An ordered monolayer of the phosphonic acid C8H19O3P (R-PO(OH)2 → RPO3* + H2, R = octyl) on bare Ru(0001) (4.54 molecules per nm², 2 per cell) was studied in optB88-vdW on rev-vdW-DF2 geometries (remark: not checked against measurements), where its reaction energy per molecule (from the uncoated surface and the gas, negative if favourable) equals -2.86 eV. An ordered monolayer of the carboxylic acid C13H23F3O2 (R-COOH → RCOO* + H*, R = 12,12,12-trifluorododecyl, H* on a surface anion) on bare monoclinic HfO2(-111) substrate (2.29 × 10¹⁴ molecules/cm², 1 per cell) was studied in optB88-vdW on rev-vdW-DF2 geometries (remark: not checked against measurements), where its reaction energy per molecule (from the uncoated surface and the gas, negative if favourable) equals -3.93 eV. An ordered monolayer of the alcohol C8H18O (R-OH → RO* + H*, R = octyl, H* on a surface anion) on clean (101) facet of anatase-phase TiO2 (3.45 × 10¹⁴ molecules/cm², 2 per cell) was studied in rev-vdW-DF2 (remark: not checked against measurements; protons moved, so the layer isn't quite the equation's product), where its reaction energy per molecule (from the uncoated surface and the gas, negative if favourable) equals -1.46 eV and its reaction energy per area (from the uncoated surface and the gas, negative if favourable) equals -5.0 eV/nm². An ordered monolayer of the phosphonic acid C12H27O3P (R-PO(OH)2 → RPO3* + H2, R = dodecyl) on clean molybdenum (110) surface (3.58 × 10¹⁴ molecules/cm², 1 per cell) was studied in BEEF-vdW on rev-vdW-DF2 geometries (remark: not checked against measurements), where its reaction energy per molecule (from the uncoated surface and the gas, negative if favourable) equals -3.75 eV and its work function of the uncoated surface equals 4.79 eV.